[DD-PBE0 on HSE06 geometries] h-BN [P63/mmc], N on B's site, at the measured lattice, charge -1, spin 1/2, about Cs symmetry, nucleus: B with 3 N at 1.38 to 1.48 Å, 2.84 Å from the atom with the most spin, mean of 2 alike (remark: a lower, rearranged state exists): a_iso(¹¹B) = -3.10 MHz, b(¹¹B) (A∥ = a + 2b) = -1.31 MHz, CQ(¹¹B) = 3.62 MHz, ∫(ρ↑ − ρ↓) dV over the atom's Voronoi cell = 0.016 electrons